Mg2Pd5As (Pbam)
functional: DFT (r2SCAN)
Pd 4d projected DOS at the Fermi level (states/eV per Pd atom): 0.30
As 4s projected DOS at the Fermi level (states/eV per As atom): 0.13
As 4p projected DOS at the Fermi level (states/eV per As atom): 0.49

Hf10Sn7 (P-31m)
functional: DFT (r2SCAN)
Fermi-level density of states g(EF) in the presence of SOC: 0.52 per eV per atom

ZnPtTeO6 (P4_2nm)
functional: hybrid DFT (HSE06)
calculated smallest valence-to-conduction band separation at the same k-point: 2.21 eV
calculated electronic band gap Eg with SOC included: 2.25 eV
calculated Eg^dir (with SOC): 2.29 eV

LaPd2PtSi (P4mm)
functional: DFT (r2SCAN)
Fermi-level density of states g(EF) in the presence of SOC: 0.55 per eV per atom

Ti3AgC (Cmcm)
functional: DFT (r2SCAN)
average Bader charge of Ti: 1.29 e
average Bader charge of Ag: -1.63 e
average Bader charge of C: -2.23 e

CaAlF5 (Immm)
functional: DFT (r2SCAN)
formation enthalpy: -4.0 eV per atom

Li3MnV2Se6 (C2/m)
functional: DFT (r2SCAN)
DOS(EF): 0.23 per eV per atom

InCl2F (Immm)
functional: r2SCAN+rVV10
effective hole mass along the crystallographic c axis: 1.8 mₑ
m*h,a: 5.6 mₑ
mh* along b: 6.9 mₑ